First-principles data

With PBE0-D3(BJ), we obtain for gaseous [GaMe2(NMe2)]2 a total dipole moment of 0.59 D, an energy of the highest occupied molecular orbital of -6.69 eV, a calculated ε_LUMO − ε_HOMO of 6.32 eV, an E_ZPE of 816.5 kJ mol⁻¹, a S°(298 K) of 600 J/(mol K) and a calculated harmonic wavenumber of the strongest IR absorption band of 3003 cm⁻¹.
Calculations on gaseous triplet RuH(tmm)I(CO)2 (tmm: trimethylenemethane) with ωB97X-D3(BJ) (remark: a species has a lower, rearranged form; a species is a high-lying triplet, not what would really form) yield a magnitude of the dipole moment of 4.92 D.
With PBE0-D3(BJ), we obtain for gaseous C2H4 a dipole moment (magnitude) of 0.00 D, a HOMO level of -7.92 eV, a calculated HOMO–LUMO separation of 7.90 eV, a ZPVE of 134.2 kJ mol⁻¹ and a S°(298 K) of 219 J/(mol K).
Calculations on a free pair of neutral titanium and molybdenum atoms (μ < 0 if Mo is δ−, lowest-energy electronic solution found) with scalar-relativistic r2SCAN yield a dipole moment at R = 0.25 Å of 2.63 D, a dipole moment at R = 0.3 Å of 2.24 D, a dipole moment at R = 0.35 Å of 0.38 D, a dipole moment at R = 0.4 Å of -0.82 D, a dipole moment at R = 0.45 Å of -1.95 D and a dipole moment at R = 0.5 Å of -4.54 D.
With ωB97M-V without VV10//ωB97X-D3(BJ), we obtain for gaseous OCH3 (name: methoxy radical) a permanent electric dipole moment of 2.03 D.
With PBE0-D3(BJ), we obtain for gaseous WOCl4(OMe2) a total dipole moment of 4.47 D, an energy of the highest occupied molecular orbital of -8.58 eV, a calculated ε_LUMO − ε_HOMO of 4.13 eV, an E_ZPE of 239.9 kJ mol⁻¹, a S°(298 K) of 492 J/(mol K) and a calculated harmonic wavenumber of the strongest IR absorption band of 369 cm⁻¹.
Calculations on gaseous C9H27PSi3 (SMILES C[Si](C)(C)P([Si](C)(C)C)[Si](C)(C)C) (from the crystal with space group P21/c, 4 formula units per primitive cell) with rev-vdW-DF2 yield a dipole moment magnitude of 1.15 D, a harmonic frequency of the softest vibrational mode of 58 cm⁻¹, an average length of the Si–P bonds of 2.266 Å and an average length of the Si–C bonds of 1.887 Å.
Calculations on a free pair of neutral helium and cobalt atoms (μ < 0 if Co is δ−, lowest-energy electronic solution found) with scalar-relativistic r2SCAN yield a dipole moment at R = 0.25 Å of 1.32 D, a dipole moment at R = 0.3 Å of 1.46 D, a dipole moment at R = 0.35 Å of 1.63 D, a dipole moment at R = 0.4 Å of 1.80 D, a dipole moment at R = 0.45 Å of 1.95 D and a dipole moment at R = 0.5 Å of 2.06 D.
With PBE0-D3(BJ), we obtain for gaseous ZnCl(hmds) (hmds: bis(trimethylsilyl)amido) a total dipole moment of 2.21 D, an energy of the highest occupied molecular orbital of -7.03 eV, a calculated ε_LUMO − ε_HOMO of 6.18 eV, an E_ZPE of 602.9 kJ mol⁻¹, a S°(298 K) of 587 J/(mol K) and a calculated harmonic wavenumber of the strongest IR absorption band of 994 cm⁻¹.
Calculations on a free pair of neutral iron and ruthenium atoms (μ < 0 if Ru is δ−, lowest-energy electronic solution found) with scalar-relativistic r2SCAN yield a dipole moment at R = 1.2 Å of -0.08 D, a dipole moment at R = 1.3 Å of 0.04 D, a dipole moment at R = 1.4 Å of 0.16 D, a dipole moment at R = 1.5 Å of 0.73 D, a dipole moment at R = 1.6 Å of 0.87 D and a dipole moment at R = 1.8 Å of 0.62 D.
Calculations on gaseous TaCl5 with PBE0-D3(BJ) yield a dipole moment (magnitude) of 0.01 D, a HOMO level of -9.15 eV, a calculated HOMO–LUMO separation of 5.49 eV, a ZPVE of 17.2 kJ mol⁻¹ and a S°(298 K) of 399 J/(mol K).
Calculations on gaseous Bi(SiH3)Cl2 with PBE0-D3(BJ) yield a total dipole moment of 3.65 D, an energy of the highest occupied molecular orbital of -7.36 eV, a calculated ε_LUMO − ε_HOMO of 5.09 eV, an E_ZPE of 69.2 kJ mol⁻¹, a S°(298 K) of 383 J/(mol K) and a calculated harmonic wavenumber of the strongest IR absorption band of 824 cm⁻¹.